First-principles data

[r2SCAN] L12 TiAl3 (Pm-3m), (111) surface: WF = 4.4 eV
[r2SCAN] Rh₂ScSi(130) (Cmcm, No. 63): WF = 4.3 eV
[r2SCAN] NV₈(111) (C2/m, No. 12): WF = 4.0 eV
[r2SCAN] ZrPd (Cmcm), (110) surface: WF = 4.2 eV
[r2SCAN] PrRhSi₂(061) (Cmcm, No. 63): WF = 3.8 eV
[r2SCAN] MgPt₂Ti(111) (Fm-3m, No. 225): WF = 3.9 eV
[r2SCAN] AlFe₆Ge(10-10) (R-3m, No. 166): WF = 4.3 eV
[r2SCAN] m-B₃Ni₄(110), no spin: WF = 5.0 eV
[r2SCAN] ZrBe2 (P6/mmm), (10-11) surface: WF = 3.7 eV
[LDA] AlB2-type zirconium diboride(11-22) (P6/mmm, No. 191): WF = 4.0 eV [lab value: ZrB2 (P6/mmm): work function = 3.7 eV (probably effective work function, thermionic emission)]
[r2SCAN] Ni₂SbZn(331) (Fm-3m, No. 225), no spin: WF = 4.7 eV
[r2SCAN] Fe₂Si₂Th(104) (I4/mmm, No. 139): WF = 3.7 eV
[r2SCAN] B₂₄HgTi₁₁(01-12) (R-3m, No. 166): WF = 4.0 eV
[r2SCAN] N₅NaTa₃(110) (Cmcm, No. 63): WF = 2.1 eV
[r2SCAN] Bi₅Pt₃Sn(013) (P2/m, No. 10): WF = 4.5 eV
[r2SCAN] CLa₅Sn₃(10-12) (P6₃/mcm, No. 193): WF = 2.6 eV